Computed values

Crystal & Space group & System & Functional & Theoretical electronic band gap [eV] \\
\hline
Al3 B1 N4 & - & ultrathin sheet & HSE06@PBE & 4.15 \\
Br4 Ti1 & No. 15 & - & GW (G0W0 from PBE) & 3.60 \\